Calculated properties

Within r2SCAN+rVV10, a Pt atom (bonded to 4 C, and to 3 Ru of the surface) of intact adsorbed Pt(MeCp)Me3 on uncovered (0001) face of ruthenium (surface coverage 0.99 nm⁻²) (remark: partly dissociated, with a bond stretched by over 18%; at best metastable, as a reacted form is lower) is found to have a smallest bonded Pt–C distance of 2.11 Å, a maximum bond distance r<sub>max</sub>(Pt–C) of 2.21 Å, a smallest r(Pt–Ru) to a substrate atom of 2.66 Å, a length of the longest bond from platinum to surface ruthenium of 2.86 Å and a perpendicular height above the outermost heavy atom of the adsorbate-free substrate of 2.3 Å.